At the HSE06-D3(BJ) on r2SCAN+rVV10 geometries level, H/h-BN (one atom on a free-standing monolayer with a single N vacancy) (inequivalent top and bottom sides of the relaxed defect, top assigned to one of them by convention) (remark: r2SCAN+rVV10 missed the one such barrier measured; only between two bound sites, not for getting free; leaving the opening costs more; partly strain, at r2SCAN+rVV10's lattice constant) shows a ΔE‡ for passage from above, landing-site reference of 1.84 eV and a barrier for passage through the layer for an atom arriving from below, measured from where it lands of 1.84 eV.
According to HSE06, wurtzite Zn0.67Mg0.33O with In on 4.17% of the cation sites and compensating vacancies on 2.08% of the cation sites (stress-free, one quasi-random Zn29Mg16In2O48 cell, single domain) (remark: not checked against measurements) has a C11 of 198 GPa, a C12 of 110 GPa, a C13 of 88 GPa, a C33 of 117 GPa and a C44 of 46 GPa.